Computed values

With r2SCAN, we obtain for Ag on the Pd site (6-fold site) in LuPdAl (P31m) (on 1 of 9 sublattice sites) a density of states within about 0.4 eV of the Fermi level of 0.557 states/eV per atom.
Calculations on a neutral Hf-site vacancy in HfZrAu2Ge4 (P4mm) (32-atom simulation cell, with respect to the elemental phases) with PBEsol yield a formation energy of 2.83 eV.
With PBEsol, we obtain for AlGa5P2As4 (C2/m) a computed band gap of 0.00 eV.
With PBEsol, we obtain for neutral interstitial N in Ta2PdC (R-3m) (cell size N_atoms = 28) a density of states within about 0.4 eV of the Fermi level of 0.501 states/eV per atom.